Computed values

According to r²SCAN with HSE06 band edges, iron at an interstitial site (Fe_i) in Dy2O3 in Ia-3, no. 206 (chemical potentials referenced to the elemental phases) (remark: a lower state may be missing; the guest's 4f shell is frozen; not checked against measurements) has an E_form (EF at midgap) of 2.40 eV and a favored charge state for the Fermi level at the gap center of 2 e.

At the r²SCAN+rVV10 with HSE06 band edges level, hydrogen at an interstitial site (H_i) in Mg3CdTe4 in P-43m, no. 215 (atomically ordered alloy, each species in equilibrium with its pure elemental phase) (remark: a lower state may be missing; not checked against measurements) shows an E_form (EF at midgap) of 1.30 eV and a favored charge state for the Fermi level at the gap center of 1 e.

According to r²SCAN with HSE06 band edges, phosphorus-site selenium (Se_P) in GaAl3P4 in P-43m, no. 215 (atomically ordered alloy, each species in equilibrium with its pure elemental phase) (remark: not checked against measurements) has an E_form (EF at midgap) of -0.30 eV and a favored charge state for the Fermi level at the gap center of 1 e.

According to HSE06, molybdenum-site scandium (Sc_Mo) in 2H-MoSe2 (chemical potentials referenced to the elemental phases) (remark: a hybrid suits this metal reservoir poorly; not checked against measurements) has an E_form (EF at midgap) of -0.49 eV, a favored charge state for the Fermi level at the gap center of -1 e, a formation energy E_f of the defect with charge 0 for a Fermi level at the top of the valence band of -0.07 eV, a formation energy E_f of the defect with charge -1 for a Fermi level at the top of the valence band of 0.21 eV, a formation energy E_f of the defect with charge -2 for a Fermi level at the top of the valence band of 1.02 eV and a formation energy E_f of the defect with charge -3 for a Fermi level at the top of the valence band of 2.43 eV.